Computed values

At the r²SCAN level, Ca₃Rh₃Zn (space group Cmcm) shows a mean Bader atomic volume of calcium of 14.3 Å3, a mean Bader atomic volume of rhodium of 28.1 Å3 and a mean Bader atomic volume of zinc of 19.0 Å3.